Computed values

At the DFT-PBEsol level, Cu(Ag) in SnAgY₂ [P4/mmm, #123] (1-in-8 replacement) shows a density of states within about 0.4 eV of the Fermi energy of 0.777 states/eV per atom, a spin polarization P close to the Fermi level of 4.31 %, a total magnetic moment per cell of 2.535 Bohr magnetons and a highest spin moment of any atom of 0.102 Bohr magnetons.
According to DFT-r2SCAN, Cd(In) in Al₄InIr₅ [P4/mmm, #123] (1-in-4 replacement) has a density of states within about 0.4 eV of the Fermi energy of 0.213 states/eV per atom.
According to HSE12, Na substituting for Ga in D019 Fe3Ga [P63/mmc] (1 in 6) has a density of states within about 0.4 eV of the Fermi energy of 0.300 states/eV per atom, a spin polarization P close to the Fermi level of -22.53 %, a total magnetic moment per cell of 53.51 Bohr magnetons and a highest spin moment of any atom of 3.207 Bohr magnetons.
At the DFT-HSE06 level, Ge(Ga) (14-fold site) in Ga₄PtRu₃ [R-3m, #166] (1-in-16 replacement) shows a density of states within about 0.4 eV of the Fermi energy of 0.191 states/eV per atom.
According to DFT-PBEsol, Au(Zn) in Zn₂Ag₅Ca₂ [P4/mmm, #123] (1-in-8 replacement) has a density of states within about 0.4 eV of the Fermi energy of 0.378 states/eV per atom.
At the r2SCAN-L level, S(O) (next to 4 Y) in TaY₆O₁₂ [R-3, #148] (8.33% S-doped) shows a density of states within about 0.4 eV of the Fermi energy of 0.179 states/eV per atom.
At the DFT (LDA) level, Sn₃Sc [P6₃/mmc, #194] shows a density of states within about 0.4 eV of the Fermi energy of 0.600 states/eV per atom.
At the rMS-RPBEl level, neutral V(Pd) (10-fold site) in Pd₈Pt₄Ba [C2/m, #12] (calculated in a cell of 26 atoms) shows a density of states within about 0.4 eV of the Fermi energy of 1.201 states/eV per atom.
According to DFT-PBEsol, AlAu₂La₂ [P4/mbm, #127] has a density of states within about 0.4 eV of the Fermi energy of 0.721 states/eV per atom.
According to DFT-PBEsol, a neutral Pd-on-Sn antisite in Pd8AuSn2 [Immm] (33-atom cell) has a density of states within about 0.4 eV of the Fermi energy of 0.669 states/eV per atom.
According to BEEF-vdW, Zn(Mg) (4-fold site) in beta′-Mg₉Si₅ (1-in-18 replacement) has a density of states within about 0.4 eV of the Fermi energy of 0.113 states/eV per atom.
At the DFT (LDA) level, Sn(Si) in Zr₃GeSi [C2/m, #12] (1-in-6 replacement) shows a density of states within about 0.4 eV of the Fermi energy of 0.724 states/eV per atom.